Computed values

Q: What does r²SCAN on HSE06 geometries give for a C substitutional on Si (C_Si) in β-Si3N4 (charge -3, spin 1/2, about C1 symmetry, nucleus: N with 1 C at 1.45 Å and 2 Si at 1.74 Å, 1.45 Å from the atom with the most spin) (remark: this charge is never the stable one)?
A: The ¹⁴N quadrupole coupling constant e²qQ/h is -3.06 MHz and the ∫(ρ↑ − ρ↓) dV over the atom's Voronoi cell is 0.071 electrons.

Task: estimate the r²SCAN on HSE06 geometries result for the complex formed by a B substitutional on Ga and a N self-interstitial (B_Ga–N_i) in wurtzite GaN (P63mc, No. 186) (charge +2, spin 1/2, about Cs symmetry, nucleus: N with 1 N at 1.39 Å and 2 Ga at 2.00 to 2.01 Å, 1.39 Å from the atom with the most spin, mean of 2 alike).
Answer: ¹⁴N quadrupole coupling constant e²qQ/h 4.59 MHz and ∫(ρ↑ − ρ↓) dV over the atom's Voronoi cell 0.118 electrons

Task: estimate the r²SCAN on HSE06 geometries result for the complex formed by a vacancy on the N sublattice and a H interstitial (V_N–H_i) in sinoite (Si2N2O) (charge +1, spin 1/2, about C1 symmetry, nucleus: N with 3 Si at 1.70 to 1.73 Å, 3.17 Å from the atom with the most spin) (remark: this charge is never the stable one).
Answer: ¹⁴N quadrupole coupling constant e²qQ/h -2.12 MHz and ∫(ρ↑ − ρ↓) dV over the atom's Voronoi cell 0.054 electrons

Q: What does r²SCAN on HSE06 geometries give for the complex formed by an O substitutional on N and a vacancy on the Al sublattice (O_N–V_Al) in wurtzite AlN (charge -1, spin 1/2, about C1 symmetry, nucleus: N with 4 Al at 1.89 to 1.90 Å, 2.9 Å from the atom with the most spin)?
A: The ¹⁴N quadrupole coupling constant e²qQ/h is -0.07 MHz and the ∫(ρ↑ − ρ↓) dV over the atom's Voronoi cell is 0.043 electrons.

Q: What does r²SCAN on HSE06 geometries give for a H interstitial (H_i) in zincblende BN (charge 0, spin 1/2, about C3v symmetry, nucleus: N with 4 B at 1.55 to 1.56 Å, 3.66 Å from the atom with the most spin, mean of 3 alike)?
A: The ¹⁴N quadrupole coupling constant e²qQ/h is -0.23 MHz and the ∫(ρ↑ − ρ↓) dV over the atom's Voronoi cell is 0.010 electrons.